A thin film exposing the (100) face of TiSi (approximately 13 Å thick) was studied in GGA-PBEsol, where its work function equals 2.98 eV.